Simulation summary

r2SCAN run on osmium monosilicide (OsSi) [Pm-3m, #221], unsupported Ø 0.79 nm nanowire with [110] axial orientation, made, 16 atoms per unit cell, composition Os₈Si₈ (remark: magnetic here, unlike the bulk, perhaps spuriously) finished: largest local magnetic moment on any atom = 0.84 Bohr magnetons, minimum atomic magnetic moment m_min (negative when opposite to the largest moment) = -0.07 Bohr magnetons, sum of local magnetic moments per 16-atom cell = 3.72 Bohr magnetons
HSE06 run on interstitial H near the interface of orthorhombic HfO2(100) on amorphous SiO2, 6.4 Å into the amorphous SiO2 from interface 1, bonded to 1 O at charge +1, bonded to 1 Si at charge -1 (remark: one site in one model; its depth differs with its charge) finished: net spin moment, q = -1 = 0.00 Bohr magnetons, minimum bond length at the H atom (H–Si bond), charge state -1 = 1.491 angstrom, net atomic charge on the H atom from IAO population analysis, charge state -1 = -0.23 e
r2SCAN run on amorphous In-Ga oxide (In:Ga = 1:1), O atom (bonded to 2 In and 1 Ga; 3.13 Å from the defect) at an O vacancy holding one H (charge -1; as H on metal; the missing O was bonded to 2 In and 2 Ga; nearest metals Ga at 2.3 Å, In at 2.3 Å, Ga at 2.5 Å, In at 2.7 Å and Ga at 2.8 Å) (remark: not checked against measurements; a learned potential made the glass; it may ionize in a larger cell; metals trap two of the electrons, and in HSE06 such forms are almost never as stable as charge +1; without the cell's charged background, about 0.2 eV higher per unit of positive charge; with the core hole its sign may differ) finished: initial-state O 1s core-level shift (CLS) from the mean O binding energy in the defect-free film = -0.14 eV, initial-state contribution to the O 1s binding energy shift, referenced to the same atom with no defect present = -0.07 eV
HSE06 on r2SCAN geometries run on amorphous multicomponent oxide with In, Ga and Zn cations in a mole ratio of 4:1:1, O atom (bonded to 2 In and 1 Ga; to 3 In and 1 Ga without the defect; 3.48 Å from the defect) at an O vacancy holding one H (charge -1; as H on metal; the missing O was bonded to 4 In; nearest metals In at 1.8 Å, In at 2.1 Å, In at 2.5 Å, In at 2.5 Å and Ga at 3.4 Å) (remark: such values missed their lab check; a learned potential made the glass; it may ionize in a larger cell; metals trap two of the electrons, and in HSE06 such forms are almost never as stable as charge +1) finished: ¹⁷O quadrupole coupling constant (C_Q) = 4.05 MHz
r2SCAN molecular dynamics run on clean (100) surface of silicon with buckled dimers in a p(2×2) arrangement, one impact of a neutral 50 eV Xe atom, incidence along the surface normal, impact parameter 1.79 Å with respect to first-layer Si and 0.84 Å with respect to Si at 1.4 Å depth, surface temperature 0 K, depth counted downward from the top host atom (remark: one trajectory, not a mean) finished: depth coordinate of the projectile at time 48.9 fs = 0.14 angstrom, depth coordinate of the projectile at time 175 fs = 4.51 angstrom, depth coordinate of the projectile at time 457 fs = 3.41 angstrom, depth coordinate of the projectile at time 751 fs = 1.27 angstrom, depth coordinate of the projectile at time 1045 fs = -1.48 angstrom
r2SCAN+rVV10 run on dysprosium-doped wurtzite GaN (4.17% of cation sites), zero stress, one Ga₄₆Dy₂N₄₈ SQS supercell, coherent switching path through the planar layered-hexagonal structure (remark: not checked against measurements) finished: ferroelectric switching barrier = 456.7 meV per formula unit, energy of the polarization-reversed state with respect to the starting state, for a fixed dopant arrangement = 0.0 meV per formula unit, P_s along c (ΔP/2) = 131.3 μC/cm²
optB88-vdW//rev-vdW-DF2 run on I on tetragonal MoSi₂(112), Si-terminated and precovered with 2.4 (CH₃)₃CN fragments/nm², 1.65 nm² surface supercell (remark: the same calculation in rev-vdW-DF2 missed its lab check on clean surfaces) finished: E_ads (negative if bound) = -2.57 eV
optB88-vdW//rev-vdW-DF2 run on surface reaction Mo(NH₃)P(ads) → Mo(NH₃)(ads) + P(ads) on the Mo/N-terminated (001) plane of β-Mo₂N (remark: the same calculation in rev-vdW-DF2 missed its lab check; an earlier saddle may be higher; no saddle was found on the path) finished: energy barrier of the proposed pathway from the adsorbed reactant = 0.43 eV